Calculated properties

At the MACE-MPA-0+D3(BJ) (machine-learned potential) level, a neutral vacancy on the titanium sublattice (V(Ti)) (site 2 of 2) in HfTi3O8 (Cmmm) (24-atom host supercell, chemical potentials taken from the elemental phases) shows an energy of formation of 14.76 eV.